Computed values

crystal & space group & case & functional & result \\
\hline
MnFeCo$_{2}$Pb$_{2}$ & #26 & - & MACE-MPA-0 (machine-learned potential) & formation energy 0.41 eV per atom \\
FeRh$_{3}$Al$_{2}$ & #123 & -0.8% (001) biaxial strain & PET-OMat-S (machine-learned potential) & E(ε) − E(0) 1.296 meV/atom; mean in-plane normal stress in the tension-positive convention -1.897 GPa \\
BeZn$_{2}$Se$_{2}$Te & #156 & +2.25% (10$\bar{1}$0) biaxial strain & hybrid DFT (HSE06) & calculated lowest direct bandgap 1.351 eV; directional harmonic mean hole mass ⟨1/m$_{h}$*⟩⁻¹ 0.331 m_0; E(ε) − E(0) 8.234 meV/atom; mean in-plane normal stress in the tension-positive convention 2.570 GPa \\
In$_{4}$AlP$_{4}$Sb & #160 & +1% strain along the [0001] axis, no transverse cell relaxation & hybrid DFT (HSE06) & calculated bandgap 0.00 eV \\